Crystal  Space group  System  Method  Result
Al1 Bi2 O6 Ti1 (11-20) surface  R-3, #148  film thickness 8.3 Å  PBEsol  electron work function 4.1 eV
Au3 Bi1 In2 (010) surface  C2/m, #12  film thickness 8.1 Å  PBE  electronic density of states near the Fermi level (within about 0.2 eV) 0.384 states/eV per atom